DFT results

Within DFT (r2SCAN), diffusion of silver in bulk iridium (remark: this method missed its lab check) is found to have an activation energy including any defect formation of 4.04 eV.